When Ni20Ga3B6 (Fm-3m, no. 225) is calculated with r²SCAN, the ε″ (interband, 3 eV) is 13 and the ε″ (interband, 5 eV) is 6.9.